DFT results

Calculations on Ga3AlP2Sb2 (R3m) (-1.2% uniaxial strain along [11-20]) with r2SCAN+rVV10 yield a volume of 24 A^3/atom. Calculations on Cd3HgSe4TeZn (Cm) with GGA-PBEsol (remark: doubtful: the gap is so narrow that the bands may be inverted) yield an average electron effective mass of 0.03 m0. Calculations on CoAlRuCu (I4/mmm) with PET-OMat-S (machine-learned potential) yield a volume of 13 A^3/atom. With mBEEF, we obtain for Cl2HgO2SnSr (Cm) (remark: doubtful) a hole effective mass (harmonic mean over directions) of 1.924 m0.